First-principles data

crystal	symmetry	theory	volume [Å³/atom]
mercury titanate	C2/m, No. 12	HSEsol	12.8